Computed values

r2SCAN gives the (02$\bar{2}$1) surface plane of Be14 Co1 Li1 Pd2 in P3m1 (spin polarization neglected) a surface energy σ of 2.27 J m⁻². r2SCAN gives Ca3 In1 O1 in Pm$\bar{3}$m a bulk modulus B$_{0}$ of 54 GPa. r²SCAN+rVV10 gives the (010) surface plane of Ge2 Li3 Sn1 in Cmcm a surface energy σ of 0.47 J m⁻². r²SCAN+rVV10 gives Ga1 Sb1 Se3 in R3m a net magnetic moment μ of 0.00 μB/atom. r2SCAN gives Bi1 Ir6 Sn5 in P$\bar{6}$ a net magnetic moment μ of 0.00 μB/atom. HSE06 gives La2 S5 Sn1 in Pbam a computed E$_{g}$ (direct) of 0.73 eV. HSE06 gives ordered LuI$_{2.5}$Cl$_{0.5}$ in F222 a computed E$_{g}$ (direct) of 4.01 eV. r2SCAN gives Mn2Co4AlSn in R-3m a computed E$_{gap}$ of 0.00 eV.